Computed values

Q: What does HSE give for near-interfacial C_i defect in an a-HfO2/a-In3GaZn2O8 stack (0.9 Å into the amorphous In3GaZn2O8 from interface 2, bonded to 3 O at charge +4, bonded to 1 In + 2 O at charge +2) (remark: one site in one model; one charge is only metastable; the glass itself may hold the carrier; includes a wider rearrangement of the stack; not converged with the cell's size; its depth differs with its charge; this method missed its lab check)?
A: The thermodynamic charge-state transition energy (+4/+2) measured from the valence band top of amorphous In3GaZn2O8 is 3.14 eV, the separation between the amorphous In3GaZn2O8 conduction-band edge and the +4/+2 trap level, EC − Et is -0.87 eV, the thermodynamic charge-state transition energy (+4/+2) measured from the valence band top of amorphous HfO2 is 3.13 eV and the separation between the amorphous HfO2 conduction-band edge and the +4/+2 trap level, EC − Et is 2.42 eV.

Q: What does TASK give for near-interfacial O_i defect in an a-Al2O3/a-In3GaZn2O8 stack (2.5 Å into the amorphous In3GaZn2O8 from interface 2, bonded to 1 Ga + 2 In + 1 Zn at charge +1, bonded to 3 In + 1 Zn at charge -2) (remark: one site in one model; a metastable level in HSE06; the glass itself may hold the carrier; not converged with the cell's size; the same calculation in HSE06 missed its lab check)?
A: The thermodynamic charge-state transition energy (0/-1) measured from the valence band top of amorphous In3GaZn2O8 is 1.28 eV and the thermodynamic charge-state transition energy (-1/-2) measured from the valence band top of amorphous In3GaZn2O8 is 0.79 eV.